According to HISS, a single N-for-O substitution in a low-density model of amorphous InGaZnO4 at 5.24 g/cm³ (at an O site originally bonded to Ga at 1.82 Å, Zn at 1.90 Å, In at 2.11 Å) (remark: a learned potential made the glass; not checked against measurements, and a related check on crystals missed; one site in one model; includes a lasting rearrangement of the glass) has an O-vacancy filling reaction energy vs. ½N2 (q_empty = 0, q_filled = -1, E_F at CBM, favorable below zero) of -0.35 eV and an O-vacancy filling reaction energy vs. ½N2 (q_empty = +2, q_filled = -1, E_F at CBM, favorable below zero) of -1.87 eV.